## diamond cubic Si [Fd-3m], As on Si's site next to interstitial F, charge +1, spin 1/2, about Cs symmetry, nucleus: Si with 4 Si at 2.34 to 2.36 Å, 5.51 Å from the atom with the most spin, mean of 2 alike
HSE06 results
remark: this charge is never the stable one; probably depends on the cell's size; the isotropic part lacks core polarization
²⁹Si Fermi contact term: -25.5 MHz
anisotropic HF interaction constant b for ²⁹Si (defined by A∥ = a + 2b): -1.17 MHz

## 3C-silicon carbide, pair made of a vacancy on the Si sublattice and a H interstitial defect, 3C polytype, charge 0, spin 3/2, about C3v symmetry, nucleus: Si with 4 C at 1.85 to 1.90 Å, 1.85 Å from the atom with the most spin, mean of 3 alike
r2SCAN on HSE06 geometries results
remark: a state with opposed spins is lower; not HSE06's ground state; the isotropic part lacks core polarization
²⁹Si Fermi contact term: 11.1 MHz
anisotropic HF interaction constant b for ²⁹Si (defined by A∥ = a + 2b): 0.12 MHz

## beta-silicon nitride [#176], pair made of a P-on-Si substitution and a vacancy on the N sublattice, charge -3, spin 1/2, on the N site with 3 Si at a mean 1.74 Å, about Cs symmetry, nucleus: Si with 4 N at 1.72 to 1.74 Å, 4.52 Å from the atom with the most spin, mean of 2 alike
DD-PBE0 on HSE06 geometries results
remark: its atoms moved far from the named sites; the isotropic part lacks core polarization
²⁹Si Fermi contact term: -15.3 MHz
anisotropic HF interaction constant b for ²⁹Si (defined by A∥ = a + 2b): -1.12 MHz

## α-quartz silica [#154], pair made of a N-on-O substitution and a F interstitial defect, charge -1, spin 1/2, about C1 symmetry, nucleus: Si with 3 O at 1.62 to 1.63 Å and 1 N at 1.69 Å, 1.69 Å from the atom with the most spin
HSE06 results
remark: the isotropic part lacks core polarization
²⁹Si Fermi contact term: 31.4 MHz
anisotropic HF interaction constant b for ²⁹Si (defined by A∥ = a + 2b): -2.99 MHz